DFT results

1. ZrWSi (P3m1): PBE energy of formation 0.04 eV per atom
2. Ba$_{2}$TiZrO$_{6}$ (P4/mmm): PBEsol energy of formation -3.29 eV per atom
3. In$_{2}$GaSb$_{3}$N$_{6}$ (Cm): PBE energy of formation 0.40 eV per atom
4. Ti$_{4}$CN$_{3}$ (C2/m): MACE-MPA-0 (machine-learned potential) energy of formation -1.59 eV per atom
5. GeSiO$_{4}$ (C2/m): PBEsol energy of formation -2.26 eV per atom
6. FeCoNi (P3m1): PBE energy of formation 0.03 eV per atom
7. MgZn$_{2}$O$_{3}$ (Cc): SevenNet-l3i5 (machine-learned potential) energy of formation -1.83 eV per atom
8. Ba$_{2}$LaNbO$_{6}$ (Fm$\bar{3}$m): r2SCAN (remark: doubtful: it includes the strain energy of another functional's geometry) energy of formation -3.31 eV per atom